1. C13H16N2O3Pd in P-1: r2SCAN+rVV10 C 2p orbital occupancy per atom 2.7, band center ε_2p − E_VBM of occupied C states -5.29 eV, O 2p orbital occupancy per atom 4.7, band center ε_2p − E_VBM of occupied O states -4.10 eV
2. Co2Ir3 in R-3m: r2SCAN meta-GGA Co 3d orbital occupancy per atom 7.7, centre of gravity of the occupied Co 3d states with respect to the Fermi energy -2.72 eV, Ir 5d orbital occupancy per atom 7.9, centre of gravity of the occupied Ir 5d states with respect to the Fermi energy -3.78 eV
3. Rb2LiInBi2 in Ibam: r2SCAN+rVV10 Rb 4p orbital occupancy per atom 6.0, band center ε_4p − E_VBM of occupied Rb states -12.30 eV, In 5s orbital occupancy per atom 1.2, band center ε_5s − E_VBM of occupied In states -5.42 eV, In 5p orbital occupancy per atom 1.9, Bi 6s orbital occupancy per atom 1.7
4. Cs2IrO2F4 in C2/m: r2SCAN meta-GGA Cs 5p orbital occupancy per atom 5.9, band center ε_5p − E_VBM of occupied Cs states -7.10 eV, Ir 5d orbital occupancy per atom 6.1, band center ε_5d − E_VBM of occupied Ir states -5.23 eV, O 2p orbital occupancy per atom 4.7, band center ε_2p − E_VBM of occupied O states -3.33 eV
5. Tl2HgNp3O12 in C2/m: r2SCAN meta-GGA Tl 6s orbital occupancy per atom 1.9, band center ε_6s − E_VBM of occupied Tl states -3.18 eV, Tl 6p orbital occupancy per atom 0.4, band center ε_6p − E_VBM of occupied Tl states -2.90 eV, Hg 5d orbital occupancy per atom 9.7, band center ε_5d − E_VBM of occupied Hg states -5.60 eV
6. ordered RbSe0.5S1.5 in C2/c: r2SCAN+rVV10 Rb 4p orbital occupancy per atom 6.0, band center ε_4p − E_VBM of occupied Rb states -10.83 eV, Se 4p orbital occupancy per atom 4.0, band center ε_4p − E_VBM of occupied Se states -3.51 eV, S 3p orbital occupancy per atom 4.6, band center ε_3p − E_VBM of occupied S states -2.67 eV
7. AuSb2Te in R-3m: r2SCAN+rVV10 Te 5s orbital occupancy per atom 1.9, centre of gravity of the occupied Te 5s states with respect to the Fermi energy -11.55 eV, Te 5p orbital occupancy per atom 4.1, centre of gravity of the occupied Te 5p states with respect to the Fermi energy -3.23 eV
8. Ca2MgAu6 in P-3m1: r2SCAN meta-GGA Au 5d orbital occupancy per atom 9.8, centre of gravity of the occupied Au 5d states with respect to the Fermi energy -4.60 eV
9. Cs2MgMnH6 in P-3m1: r2SCAN meta-GGA Cs 5p orbital occupancy per atom 6.0, band center ε_5p − E_VBM of occupied Cs states -10.03 eV, Mn 3d orbital occupancy per atom 6.1, band center ε_3d − E_VBM of occupied Mn states -1.49 eV, H 1s orbital occupancy per atom 1.5, band center ε_1s − E_VBM of occupied H states -4.13 eV
10. Sc3Zr3MnTe2 in P-62m: r2SCAN meta-GGA Sc 3d orbital occupancy per atom 1.9, centre of gravity of the occupied Sc 3d states with respect to the Fermi energy -1.57 eV, Zr 4d orbital occupancy per atom 3.3, centre of gravity of the occupied Zr 4d states with respect to the Fermi energy -1.58 eV, Mn 3d orbital occupancy per atom 5.7, centre of gravity of the occupied Mn 3d states with respect to the Fermi energy -2.52 eV
11. MgMoO4·H2O in P-1: r2SCAN meta-GGA Mo 4d orbital occupancy per atom 3.4, band center ε_4d − E_VBM of occupied Mo states -3.42 eV, O 2p orbital occupancy per atom 4.9, band center ε_2p − E_VBM of occupied O states -2.01 eV, H 1s orbital occupancy per atom 0.3, band center ε_1s − E_VBM of occupied H states -6.56 eV
12. Tl5At2Br3 in C2/m: r2SCAN+rVV10 Tl 6s orbital occupancy per atom 1.9, band center ε_6s − E_VBM of occupied Tl states -4.26 eV, Tl 6p orbital occupancy per atom 0.9, At 6p orbital occupancy per atom 5.1, band center ε_6p − E_VBM of occupied At states -1.48 eV, Br 4p orbital occupancy per atom 5.4
13. Ni6SnS2 in I4mm: r2SCAN meta-GGA S 3p orbital occupancy per atom 4.6, centre of gravity of the occupied S 3p states with respect to the Fermi energy -5.59 eV
14. Ba6Pd3Au in P21/m: r2SCAN meta-GGA Ba 5p orbital occupancy per atom 6.0, centre of gravity of the occupied Ba 5p states with respect to the Fermi energy -14.27 eV, Pd 4d orbital occupancy per atom 9.7, centre of gravity of the occupied Pd 4d states with respect to the Fermi energy -2.87 eV, Au 5d orbital occupancy per atom 9.9, centre of gravity of the occupied Au 5d states with respect to the Fermi energy -4.52 eV
15. Sr2MgRh4Ga3 in P-4m2: r2SCAN meta-GGA Rh 4d orbital occupancy per atom 8.7, centre of gravity of the occupied Rh 4d states with respect to the Fermi energy -2.02 eV, Ga 4s orbital occupancy per atom 1.3, centre of gravity of the occupied Ga 4s states with respect to the Fermi energy -6.59 eV, Ga 4p orbital occupancy per atom 2.2, centre of gravity of the occupied Ga 4p states with respect to the Fermi energy -2.67 eV
16. ZrRuPtIn in I-4m2: r2SCAN meta-GGA Zr 4d orbital occupancy per atom 2.9, centre of gravity of the occupied Zr 4d states with respect to the Fermi energy -2.99 eV, Ru 4d orbital occupancy per atom 7.5, centre of gravity of the occupied Ru 4d states with respect to the Fermi energy -2.00 eV, Pt 5d orbital occupancy per atom 8.9, centre of gravity of the occupied Pt 5d states with respect to the Fermi energy -4.02 eV
17. VFeAs2 in Pmn21: r2SCAN meta-GGA V 3d orbital occupancy per atom 4.0, centre of gravity of the occupied V 3d states with respect to the Fermi energy -2.06 eV, Fe 3d orbital occupancy per atom 6.8, centre of gravity of the occupied Fe 3d states with respect to the Fermi energy -2.49 eV, As 4s orbital occupancy per atom 1.6, centre of gravity of the occupied As 4s states with respect to the Fermi energy -11.80 eV
18. MgAu2Al2 in Pmmn: r2SCAN meta-GGA Au 5d orbital occupancy per atom 9.6, centre of gravity of the occupied Au 5d states with respect to the Fermi energy -5.73 eV, Al 3p orbital occupancy per atom 2.5, centre of gravity of the occupied Al 3p states with respect to the Fermi energy -3.63 eV
19. La4Ti9Si4O30 in C2/m: r2SCAN+U Si 3p orbital occupancy per atom 0.9, centre of gravity of the occupied Si 3p states with respect to the Fermi energy -7.50 eV, O 2p orbital occupancy per atom 5.0, centre of gravity of the occupied O 2p states with respect to the Fermi energy -5.48 eV
20. K4Ac3PuTe8 in R-3m: r2SCAN+rVV10 Pu 5f orbital occupancy per atom 5.3, band center ε_5f − E_VBM of occupied Pu states -0.63 eV, Te 5s orbital occupancy per atom 1.7, band center ε_5s − E_VBM of occupied Te states -9.88 eV, Te 5p orbital occupancy per atom 4.7, band center ε_5p − E_VBM of occupied Te states -1.49 eV
21. La3Cu4In2 in C2/m: r2SCAN meta-GGA La 5d orbital occupancy per atom 2.2, centre of gravity of the occupied La 5d states with respect to the Fermi energy -1.94 eV, La 4f orbital occupancy per atom 0.1, centre of gravity of the occupied La 4f states with respect to the Fermi energy -1.62 eV, Cu 3d orbital occupancy per atom 9.7, centre of gravity of the occupied Cu 3d states with respect to the Fermi energy -3.17 eV
22. YbNi2H6 in P6/mmm: r2SCAN meta-GGA Yb 5d orbital occupancy per atom 1.9, centre of gravity of the occupied Yb 5d states with respect to the Fermi energy -4.44 eV, Yb 4f orbital occupancy per atom 13.6, centre of gravity of the occupied Yb 4f states with respect to the Fermi energy -0.70 eV, Ni 3d orbital occupancy per atom 8.8, centre of gravity of the occupied Ni 3d states with respect to the Fermi energy -2.18 eV
23. La3In2Ga2 in C2/m: r2SCAN meta-GGA La 5d orbital occupancy per atom 2.0, centre of gravity of the occupied La 5d states with respect to the Fermi energy -1.55 eV, La 4f orbital occupancy per atom 0.1, centre of gravity of the occupied La 4f states with respect to the Fermi energy -1.18 eV, In 5s orbital occupancy per atom 1.1, centre of gravity of the occupied In 5s states with respect to the Fermi energy -5.34 eV
24. CaYCuS3 in Cmcm: r2SCAN meta-GGA Y 4d orbital occupancy per atom 1.9, Cu 3d orbital occupancy per atom 9.7, band center ε_3d − E_VBM of occupied Cu states -1.97 eV, S 3p orbital occupancy per atom 5.0, band center ε_3p − E_VBM of occupied S states -2.99 eV
25. CsTl2SbO4 in Pmn21: r2SCAN+rVV10 Sb 5s orbital occupancy per atom 0.7, band center ε_5s − E_VBM of occupied Sb states -7.91 eV, Sb 5p orbital occupancy per atom 1.2, band center ε_5p − E_VBM of occupied Sb states -4.47 eV, O 2p orbital occupancy per atom 5.0, band center ε_2p − E_VBM of occupied O states -2.91 eV
26. MgSb2O2(PO4)2 in P1: r2SCAN meta-GGA O 2p orbital occupancy per atom 5.1, band center ε_2p − E_VBM of occupied O states -3.43 eV
27. Ca2NiIr3As4 in P-4m2: r2SCAN meta-GGA Ni 3d orbital occupancy per atom 8.9, centre of gravity of the occupied Ni 3d states with respect to the Fermi energy -1.87 eV, Ir 5d orbital occupancy per atom 8.0, centre of gravity of the occupied Ir 5d states with respect to the Fermi energy -3.25 eV, As 4s orbital occupancy per atom 1.6, centre of gravity of the occupied As 4s states with respect to the Fermi energy -12.27 eV
28. CaFe2O4 in I41/amd: r2SCAN+U Fe 3d orbital occupancy per atom 5.6, band center ε_3d − E_VBM of occupied Fe states -5.73 eV, O 2p orbital occupancy per atom 5.2, band center ε_2p − E_VBM of occupied O states -2.45 eV
29. Ba4In3Ge in Pmm2: r2SCAN meta-GGA Ge 4s orbital occupancy per atom 1.6, centre of gravity of the occupied Ge 4s states with respect to the Fermi energy -7.67 eV, Ge 4p orbital occupancy per atom 3.7, centre of gravity of the occupied Ge 4p states with respect to the Fermi energy -1.36 eV
30. C15H7F3N2OS in P-1: r2SCAN+rVV10 C 2p orbital occupancy per atom 2.6, band center ε_2p − E_VBM of occupied C states -4.91 eV, H 1s orbital occupancy per atom 0.7, band center ε_1s − E_VBM of occupied H states -5.62 eV, O 2p orbital occupancy per atom 4.3, band center ε_2p − E_VBM of occupied O states -4.88 eV
31. LaNi4In6 in I-42m: r2SCAN meta-GGA In 5s orbital occupancy per atom 1.2, centre of gravity of the occupied In 5s states with respect to the Fermi energy -5.56 eV, In 5p orbital occupancy per atom 2.1, centre of gravity of the occupied In 5p states with respect to the Fermi energy -2.98 eV
32. Cu5Au in P4/mmm: r2SCAN meta-GGA Cu 3d orbital occupancy per atom 9.8, centre of gravity of the occupied Cu 3d states with respect to the Fermi energy -2.90 eV, Au 5d orbital occupancy per atom 9.7, centre of gravity of the occupied Au 5d states with respect to the Fermi energy -5.09 eV